Calculated properties

Compound & System & Method & Bond length from Si to the ligand's O on N [Å] & Bond length from Si to the ligand's carbonyl O [Å] & Shortest Si–OH bond length [Å] & Greatest silicon–oxygen distance to coordinated OH⁻ [Å] \\
\hline
monoanion [Si(C₂H₃NO₂)(OH)₃]⁻ in water solution & trigonal bipyramidal, singlet, ligand bound by 1 O on N and 1 carbonyl O; ligand, in any protonation state: acetohydroxamate & B3LYP-D4/C-PCM with no outer waters & 1.722 & 1.831 & 1.682 & 1.733 \\